DFT results

Sn diffusion along the coincidence interface of Cu(111) with Ru(0001), matched at 13:12 surface cells, rotated by 16.1°, Ru strained by -2.7% and -2.7%; RPBE (remark: the same calculation in r2SCAN missed its lab check; an idealized interface); Em of the Sn–vacancy complex on Cu sites, ∥ [-101]: 0.83 eV; Em of the Sn–vacancy complex on Cu sites, ∥ [1-21]: 0.83 eV